Computed values

With r²SCAN+D3(BJ), we obtain for an atomically thin sheet of HfSbTe4 (C2/m) (1-layer-thick film) a cleaving energy of 0.33 J m-2.
Calculations on PtNi5(10-10) surface (P-3m1) (t_film = 4.4 Å) with DFT-r2SCAN yield a mean nearest-neighbor separation of 2.386 Å, a film thickness (nucleus to nucleus) of 3.304 Å and a shortest interatomic distance of 2.335 Å.
With SevenNet-0 (machine-learned potential), we obtain for a neutral vacant Al site (14-fold site) in ScMn4Al8 (I4/mmm) (supercell size: 26 atoms, reference: pure elements) a ΔEf of 1.33 eV.
With PET-MAD-S 1.6 (machine-learned potential), we obtain for K4NaAt5 (R-3m) (remark: without LO-TO splitting) a highest Γ-point phonon frequency of 138 cm^-1.
Calculations on CoPt2Ni3(010) surface (Cm) (t_film = 5.3 Å) with DFT-r2SCAN (remark: doubtful: the cells may differ in a second way, such as a distortion that only some of them made, so their differences needn't come from the stated change) yield a net spin moment of 0.91 Bohr magnetons per atom.
With DFT-PBEsol, we obtain for Cs2VF6 (Fm-3m) a maximum local spin moment of 0.825 μ_B.
With MACE-MPA-0 (machine-learned potential), we obtain for Zr2Ti4CrN7 (I4/mmm) (remark: not the ground state) an elastic stiffness coefficient c44 of 79.97 GPa and a Poisson's ratio from the Hill-averaged bulk and shear moduli of 0.296.
With optB88-vdW, we obtain for L10 NbIr a DOS within ~0.4 eV of EF of 0.832 states/eV per atom.
With DFT-r2SCAN, we obtain for a neutral Au-on-La antisite in LaCuAuGe2 (I-4m2) (25-atom cell) an avg. 1NN radial relaxation around the defect (+ outward, − inward) of 0.000 Å and a largest displacement magnitude among host-lattice atoms of 0.338 Å.
Calculations on a Br-for-S substitution (next to 1 Hf) in Ba2HfOS3 (Immm) (1-in-15 replacement) with r²SCAN+rVV10 yield a calculated width of the largest electronic gap close to EF of 2.152 eV and a calculated gap between the highest occupied and lowest unoccupied levels of 0.000 eV.
Calculations on GaAlSSe2(010) surface (Cc) (t_film = 5.7 Å) with DFT-PBEsol yield a surface energy σ of 0.38 J m-2.
Calculations on Ni8CrIn7 (I4/mmm) (closely spaced impurity pair) with DFT-r2SCAN yield a DOS within ~0.4 eV of EF of 0.532 states/eV per atom, an electron spin polarization in an energy window around EF of -1.87 %, a M_tot per cell of 8.861 μ_B and a maximum local spin moment of 3.442 μ_B.
With WC, we obtain for the (111) facet of RhO2 (rhodium(IV) oxide) (Pa-3) (t_film = 8.3 Å) (remark: doubtful: it includes the strain energy of another functional's geometry) a surface energy σ of 1.55 J m-2.
Calculations on Sc2ZrN3 (Immm) with SevenNet-l3i5 (machine-learned potential) yield a compression modulus of 208 GPa.
Calculations on a sheet of Zr3TaSe7Te (Cm) (1 layer) with MS-B86bl (remark: doubtful: it includes the strain energy of another functional's geometry) yield a ΔHf of -1.13 eV/atom.
With DFT-PBEsol, we obtain for Pb2Si2GeC3 (Amm2) a cell volume per atom of 16.7 Å3/atom.
Calculations on Ti2RuSi2(100) surface (P4/mbm) (t_film = 12.3 Å) with N12 yield a DOS within ~0.2 eV of EF of 0.724 states/eV per atom.
With BLYP, we obtain for SrPt2In2(110) surface (C2/m) (t_film = 12.1 Å) a DOS within ~0.2 eV of EF of 0.496 states/eV per atom.
With r²SCAN+rVV10, we obtain for a neutral Co-on-Se antisite in CoPSe (P213) (48-atom cell) a M_tot per cell of 1 μ_B and a maximum local spin moment of 1.745 μ_B.
Calculations on a Bi-for-Cu substitution in åkermanite-type Sr2CuSi2O7 (1-in-4 replacement) with PET-OMat-S (machine-learned potential) yield an energy of substitution of -0.75 eV.
Calculations on MoCoNi(11-20) surface (P3m1) (t_film = 6.5 Å) with DFT-PBEsol yield a surface energy σ of 2.53 J m-2.
Calculations on Ta5Nb3N8 (Amm2) with OFR2 (remark: doubtful: it includes the strain energy of another functional's geometry) yield an excess enthalpy over a mechanical mixture of P63/mmc NbN and P63/mmc TaN of -3.700 meV per atom.
With DFT-HSE06, we obtain for LaNiCuSi2(100) surface (P4/nmm) (t_film = 4.1 Å) a DOS within ~0.2 eV of EF of 0.294 states/eV per atom.
Calculations on the (100) surface of Ca2CrN3 (P-1) (4.7 Å film) with revTPSS yield an IP of 2.56 eV.
Calculations on SmAu2Si2(100) surface (I4/mmm) (t_film = 4.3 Å) with DFT-PBEsol yield a net spin moment of 1.15 Bohr magnetons per atom.
Calculations on KNa2VO4 (I-42m) with DFT-r2SCAN (remark: doubtful) yield a directional harmonic mean hole mass ⟨1/mh*⟩⁻¹ of 3.654 m_e.
With DFT-HSE06, we obtain for Zn substituting for As (6-fold site) in alpha-As2Te3 (C2/m) (1 in 12) (remark: doubtful: it includes the strain energy of another functional's geometry) an energy of substitution of -0.11 eV.
Calculations on PdAu4 (I4/m) with EAM (force field) yield an elastic stiffness coefficient c44 of 48.18 GPa, a maximum zone-centre phonon frequency ω_max of the modelled cell of 135.7 cm^-1, a Poisson's ratio from the Hill-averaged bulk and shear moduli of 0.413, a longitudinal sound velocity vl (polycrystalline) of 3.449 km s⁻¹, a shear sound speed (polycrystalline) of 1.328 km s⁻¹ and a ΘD (elastic) of 176.1 K.
Calculations on an atomically thin sheet of Sn3S5Se (P31m) (thickness of 2 layers) with HISS yield a calculated energy band gap of 2.49 eV.
Calculations on a Cd-for-B substitution in Mg3BN3 (magnesium boronitride) (P4/mmm) (1-in-4 replacement) with DFT-r2SCAN (remark: doubtful) yield an energy of substitution of 4.80 eV.
With DFT-r2SCAN, we obtain for Cu4Zn2Sn2SeS7 (Cm) (middle impurity pair) (remark: doubtful: the reference from which the result counts may be unsound) a pair interaction energy E_int (negative values indicate attraction) of -0.002 eV.
With PBEsol+U, we obtain for Pu2SOF2 (P-4m2) a net spin moment of 1.67 Bohr magnetons per atom.